First-principles data

A neutral N atom on Si's site in clean P-terminated Si(001)-(2×1) (2.36 nm² cell) was studied in r2SCAN+rVV10 (remark: includes a rearrangement of the surface), where its mean N–host bond length at a layer-3 site under a dimer row equals 1.94 Å, its mean N–host bond length at a layer-4 site between the dimer rows equals 1.84 Å, its mean nitrogen–host bond length in the fourth atomic layer under a dimer row equals 1.98 Å and its average bond length between a N atom in the sixth atomic layer and its host neighbors equals 1.84 Å.